DFT results

Pca2₁ Hf<sub>0.25</sub>Zr<sub>0.75</sub>O<sub>2</sub> with 6.25% Sr on cation sites, compensated by vacancies on 3.12% of O sites, zero pressure, one Zr<sub>23</sub>Hf<sub>7</sub>Sr<sub>2</sub>O<sub>62</sub> SQS
functional: r2SCAN+rVV10
mean Bader charge of Sr: 1.60 e
mean Bader charge of Zr: 2.68 e
mean Bader charge of Hf: 2.72 e
mean Bader charge of O: -1.35 e